Simulation summary

Task: estimate the r²SCAN+rVV10 result for SF6 adsorbed on Si(111)-(1×1)-Cl with monolayer Cl termination of the top Si atoms (undissociated, 0.87 molecules/nm²).
Answer: shortest nonbonded distance from adsorbate F to surface Cl 3.33 Å and largest change in S-F bond length on adsorption 0.001 Å